pristine Mo(110), reaction MoCl5 → MoCl4* + Cl* at a full inhibitor layer of diethyl sulfide (bound by Et2S → C2H5S* + C2H5*; 2.6 per nm²), less one molecule per cell,, 1.54 nm² surface unit cell by rev-vdW-DF2//r2SCAN+rVV10 (remark: not checked against measurements; an unconfirmed saddle; the inhibitors move aside, over an unknown barrier; the reference layer relaxed to a lower form) => transition-state energy (relative to the separated reactants) -5.83 eV, activation barrier (from the adsorbed state) 0.25 eV
amorphous SiO2 with 4.1 OH per nm², reaction O-H* + MoO2Br2 → O-MoO2Br* + HBr at a full inhibitor layer of bis(dimethylamino)dimethylsilane (bound by SiMe2(NMe2)2 + H* → SiC4H12N* + C2H7N; 2.1 per nm²), 1.45 nm² cell by HSE06-D3(BJ)//r2SCAN+rVV10 (remark: not checked against measurements; an unconfirmed saddle; one patch of a glass that a learned potential made; the slab has a lower form) => transition-state energy (relative to the separated reactants) 0.01 eV, activation barrier (from the adsorbed state) 0.82 eV, shift of the transition-state energy by the inhibitor (inhibited less uninhibited surface, each at its best site) 0.06 eV
amorphous Si3N4 with 4.3 NH2 and 4.3 NH per nm², reaction [C7H5O2]* + MoCl5 → Cl* + [C7H5O2]MoCl4 at a full inhibitor layer of benzoic acid (bound by PhCOOH + NH2* → C7H5O2* + NH3; 4.3 per nm²), 1.16 nm² cell by rev-vdW-DF2//r2SCAN+rVV10 (remark: not checked against measurements; from a constrained structure, not a true saddle; its edge-sharing tetrahedra may be unusually reactive; one patch of a glass that a learned potential made; the slab has a lower form) => transition-state energy (relative to the separated reactants) 3.69 eV, activation barrier (from the adsorbed state) 4.28 eV
pristine W(110), reaction AlMe3 → AlMe2* + Me* (AlMe3 = trimethylaluminium) at a full inhibitor layer of acetic acid (bound by AcOH → C2H3O2* + ½ H2; 7.4 per nm²), 1.48 nm² surface unit cell by r2SCAN+rVV10 (remark: not checked against measurements; from a constrained structure, not a true saddle) => transition-state energy (relative to the separated reactants) 4.40 eV, activation barrier (from the adsorbed state) 5.70 eV